Computed values

According to RPBE//r²SCAN+rVV10, the reaction Al* + 3 F* + 3 CH4(g) → Al(CH3)3(g) + 3 HF(g) at the added Al atom (originally bonded to 5 F) on α-AlF3(01-12) with one extra AlF3 formula unit (1.92 nm^2 surface supercell) (remark: r2SCAN+rVV10 missed its lab check on which materials etch) has a total reaction energy per atom removed of 7.42 eV.